DFT results

crystal & space group & functional & result \\
\hline
Al2 Ga3 Sr3 & Cmcm & r²SCAN & computed E$_g$ 0.0 eV \\
Br12 Ca5 Pb1 & C2/m & HSE & computed electronic band gap E$_g$ with SOC included 4.11 eV \\